Calculated properties

Pt2ZrSe6 [P-3m1], at 8 GPa / HSE06+D3(BJ) / V/N 19 Å³/atom
Ti2Hf2N4SO [Amm2] / r2SCAN / V/N 17 Å³/atom
CGe6Si [P3m1] / PBEsol / V/N 20 Å³/atom
AuBaO2 [C2/m] / r2SCAN / V/N 18 Å³/atom
W2SeO5 [I4/mmm] / r2SCAN / V/N 16 Å³/atom
Y2CaO4 [Fd-3m] / PBEsol / V/N 16 Å³/atom
InScN2 [C2/m], +1.2% axial strain in the [001] direction / r2SCAN / V/N 12 Å³/atom
Al3BAs3Sb [P3m1] / AM05 / V/N 22 Å³/atom
LaGeN2F [Cmcm], -0.8% axial strain in the [100] direction / PET-OMat-S (machine-learned potential) / V/N 16 Å³/atom
W5Nb3 [Cmmm] / HISS / V/N 16 Å³/atom
LaYPtPd [F-43m] / PBEsol / V/N 22 Å³/atom
Zr6NiGa2 [P-62m] / OFR2 / V/N 20 Å³/atom
Sc2InAlN4 [Pm], +1% uniaxial strain along [010] / MACE-MPA-0 (machine-learned potential) / V/N 14 Å³/atom
KNaSnPbBr6 [R3] / r2SCAN / V/N 36 Å³/atom
Cd5S2Se2Te [I-4m2] / HSE06 / V/N 29 Å³/atom
KSe [Immm] / r2SCAN / V/N 37 Å³/atom